First-principles data

[r²SCAN] Hf3Co2Si3 (Cmcm): lattice constant a = 3.800 Å, cell length b = 9.899 Å, unit-cell parameter c = 12.71 Å, ρ = 10.24 g/cm^3, mean NN distance = 2.433 Å, mean Si–neighbor distance (9 nearest neighbors) = 2.602 Å
[r²SCAN] MoGeO4 (I41md): lattice constant a = 6.394 Å, unit-cell parameter c = 6.098 Å, ρ = 6.195 g/cm^3, mean NN distance = 1.909 Å, shortest interatomic distance = 1.896 Å
[r2SCAN+rVV10] Mn2BrI5 (Amm2): lattice constant a = 6.616 Å, cell length b = 11.97 Å, unit-cell parameter c = 6.793 Å, ρ = 5.088 g/cm^3, mean NN distance = 2.702 Å, mean Br–neighbor distance (2 nearest neighbors) = 2.567 Å
[r²SCAN] La2PtGe3 (Pmm2), Ca_{La} defect (next to 8 Ge and 4 Pt), on 1 of 8 sublattice sites: lattice constant a = 4.308 Å, cell length b = 4.414 Å, unit-cell parameter c = 7.318 Å, average bond length at the dopant site (12 nearest neighbors) = 3.287 Å, ΔV/V (per-atom volumes) = -0.476 %
[r²SCAN] MnFe2Pt2Ni (P4/mmm), Al substituting for Fe (site 3 of 3), 1 in 16 (remark: not the ground state): lattice constant a = 3.911 Å, unit-cell parameter c = 10.58 Å, average bond length at the dopant site (12 nearest neighbors) = 2.722 Å, ΔV/V (per-atom volumes) = 0.202 %
[r²SCAN] BaAu2InSn (I-4m2): lattice constant a = 4.681 Å, unit-cell parameter c = 12.00 Å, ρ = 9.659 g/cm^3, mean NN distance = 2.975 Å, shortest interatomic distance = 2.806 Å
[r²SCAN] Sc3In7 (P-1): lattice constant a = 4.414 Å, cell length b = 6.306 Å, unit-cell parameter c = 8.554 Å
[HSE06] CaGa4O7 (C2/c): lattice constant a = 13.14 Å, cell length b = 9.140 Å, unit-cell parameter c = 5.624 Å
[GGA-PBEsol] KTeOF3 (P21), Sb_{Te} defect, on 1 of 4 sublattice sites: lattice constant a = 6.007 Å, cell length b = 4.802 Å, unit-cell parameter c = 7.776 Å, average bond length at the dopant site (4 nearest neighbors) = 1.981 Å, ΔV/V (per-atom volumes) = 0.302 %
[r²SCAN] Heusler MgNi2Sb: lattice constant a = 6.110 Å [experiment: a = 6.06 Å (Cu2AlMn type (L21))]
[GGA-PBEsol] ceria (CeO2) (Fm-3m), Re_{Ce} defect, on 1 of 16 sublattice sites: lattice constant a = 5.419 Å, average bond length at the dopant site (8 nearest neighbors) = 2.225 Å, ΔV/V (per-atom volumes) = 1.154 %
[r²SCAN] Cu3Sn (P63/mmc), Mn substituting for Cu, 5.56% Mn: lattice constant a = 5.540 Å, unit-cell parameter c = 4.278 Å, average bond length at the dopant site (12 nearest neighbors) = 2.726 Å, ΔV/V (per-atom volumes) = 1.197 %
[r²SCAN] Ba6Au2Al (Fmmm): lattice constant a = 5.829 Å, cell length b = 15.40 Å, unit-cell parameter c = 17.37 Å, ρ = 5.302 g/cm^3, mean NN distance = 3.439 Å, shortest interatomic distance = 3.399 Å
[GGA-PBEsol] Mn13Si3 (Pm-3m): lattice constant a = 5.534 Å
[r²SCAN] Cu2HgSiSe2Te2 (Aem2): lattice constant a = 8.434 Å, cell length b = 8.350 Å, unit-cell parameter c = 11.58 Å, ρ = 6.262 g/cm^3, mean NN distance = 2.460 Å, mean Cu–neighbor distance (4 nearest neighbors) = 2.531 Å
[r²SCAN] Sc3InO (R-3m), S_{O} defect, on 1 of 7 sublattice sites: lattice constant a = 6.341 Å, unit-cell parameter c = 7.770 Å, average bond length at the dopant site (6 nearest neighbors) = 2.389 Å, ΔV/V (per-atom volumes) = 3.481 %